DFT results

Q: What does DFT (PBEsol) give for a (110) surface slab of FeCo<sub>5</sub>Al<sub>4</sub> (~8 Å thick, outermost Al replaced by Zn)?
A: The net magnetic moment is 0.6 μB per atom.